Task: estimate the harmonic transition-state theory on optB88-vdW//rev-vdW-DF2 result for the reaction Ru(C2H5)Cp(CO)2* → Ru(C2H5)Cp(CO)* + CO* on Ru(10-15) precovered with 8.9 CO per nm² (slab cell with a surface area of 1.69 nm²) (remark: the same calculation in rev-vdW-DF2 missed its lab check on clean surfaces' barriers; may be too fast, as any rise to the separated fragments isn't counted).
Answer: log10 of the rate constant of the forward reaction in s⁻¹ at 200 °C 6.3, log10 of the rate constant of the forward reaction in s⁻¹ at 300 °C 7.5 and log10 of the rate constant of the forward reaction in s⁻¹ at 400 °C 8.4

Q: What does harmonic transition-state theory on r²SCAN+rVV10//rev-vdW-DF2 give for the splitting of surface-bound PF into adsorbed fluorine and phosphorus atoms on Rh(100) (remark: the same calculation in rev-vdW-DF2 missed its lab check on barriers)?
A: The log10 of the rate constant of the forward reaction in s⁻¹ at 200 °C is -2.9, the log10 of the rate constant of the forward reaction in s⁻¹ at 300 °C is -0.1, the log10 of the rate constant of the forward reaction in s⁻¹ at 400 °C is 1.9 and the log10 kb (s⁻¹ per site, unit coverages) at 300 °C is 2.6.

Task: estimate the harmonic transition-state theory on rev-vdW-DF2 result for the reaction Si2H6* → SiH3SiH2* + H* on Si-terminated IrSi(011) (axes b < a < c) precovered with 2.5 CH2CHCH2 per nm² (slab cell with a surface area of 1.57 nm²) (remark: this method missed its lab check on clean surfaces' barriers; it may split as it lands; the saddle has no imaginary mode on a rigid slab; the saddle is mainly another motion than the bond's breaking).
Answer: log10 of the rate constant of the forward reaction in s⁻¹ at 200 °C 9.8, log10 of the rate constant of the forward reaction in s⁻¹ at 300 °C 10.1 and log10 of the rate constant of the forward reaction in s⁻¹ at 400 °C 10.3

Q: What does harmonic transition-state theory on rev-vdW-DF2 give for the reaction Mo(CH3C(CH2)(CH3)N)((CH3)3CN)(N(CH3)2)2* → Mo((CH3)3CN)(N(CH3)2)2* + CH3C(CH2)(CH3)N* on Mo/Si-terminated tetragonal MoSi2(110) (remark: this method missed its lab check on barriers; the barrier may be too low, as DFT didn't follow the whole path)?
A: The log10 of the rate constant of the forward reaction in s⁻¹ at 200 °C is 8.0, the log10 of the rate constant of the forward reaction in s⁻¹ at 300 °C is 9.0, the log10 of the rate constant of the forward reaction in s⁻¹ at 400 °C is 9.7 and the log10 kb (s⁻¹ per site, unit coverages) at 300 °C is -3.4.

Task: estimate the harmonic transition-state theory on r²SCAN+rVV10//rev-vdW-DF2 result for the splitting of surface-bound ScI3 into surface-bound ScI2 and I on the Al/Sc-terminated (111) face of Al3Sc already carrying 5.2 C2H5 adsorbates per square nanometer (slab cell with a surface area of 1.16 nm²) (remark: the same calculation in rev-vdW-DF2 missed its lab check on clean surfaces' barriers; the layer rearranges into a higher form than its reference, and a lower one may exist; getting through the layer probably has a higher barrier; only an estimate, as no saddle converged; may be too fast, as any rise to the separated fragments isn't counted).
Answer: log10 of the rate constant of the forward reaction in s⁻¹ at 200 °C 0.4, log10 of the rate constant of the forward reaction in s⁻¹ at 300 °C 2.5, log10 of the rate constant of the forward reaction in s⁻¹ at 400 °C 3.9 and log10 of the reactive uptake coefficient at 300 °C, excluding site blocking by the layer -2.9

Q: What does harmonic transition-state theory on r²SCAN+rVV10//rev-vdW-DF2 give for the reaction CF2C(O)CC(CF3)O* → CF2C(O)CC(CF2)O* + F* on Al/Cu-terminated η2-CuAl(001) (axes b < c < a) (remark: the same calculation in rev-vdW-DF2 missed its lab check on barriers)?
A: The log10 of the rate constant of the forward reaction in s⁻¹ at 200 °C is 8.4, the log10 of the rate constant of the forward reaction in s⁻¹ at 300 °C is 9.1, the log10 of the rate constant of the forward reaction in s⁻¹ at 400 °C is 9.7 and the log10 kb (s⁻¹ per site, unit coverages) at 300 °C is -1.7.

Q: What does harmonic transition-state theory on RPBE//rev-vdW-DF2 give for the elementary step CHCHCHCCH* + * → CHCHCH* + CHC* on Al-terminated NiAl(100)?
A: The log10 of the rate constant of the forward reaction in s⁻¹ at 200 °C is -4.0, the log10 of the rate constant of the forward reaction in s⁻¹ at 300 °C is -1.0, the log10 of the rate constant of the forward reaction in s⁻¹ at 400 °C is 1.1 and the log10 kb (s⁻¹ per site, unit coverages) at 300 °C is -1.4.

Q: What does harmonic transition-state theory on rev-vdW-DF2 give for CH2CNH(ads) → CH2CN(ads) + H(ads) on RuAl(110) with mixed Al/Ru termination (remark: this method missed its lab check on barriers)?
A: The log10 of the rate constant of the forward reaction in s⁻¹ at 200 °C is 1.2, the log10 of the rate constant of the forward reaction in s⁻¹ at 300 °C is 3.4, the log10 of the rate constant of the forward reaction in s⁻¹ at 400 °C is 4.9, the log10 kb (s⁻¹ per site, unit coverages) at 300 °C is 1.8 and the log10 of the reaction probability per incident gas molecule at 300 °C is 0.0.